Computed values

With r2SCAN, we obtain for LaMnCoP2 in I-4m2 a compression modulus of 89 GPa.
With r2SCAN+rVV10, we obtain for C12H10O2PbS2 in P21/c a compression modulus of 27 GPa.